DFT results

* ZnCdHg2S2Te2 (space group P3m1): DFT-LDA volume per atom 27.3 A^3/atom
* NbTaC2 (space group C2/m, no. 12): DFT-LDA volume per atom 10.9 A^3/atom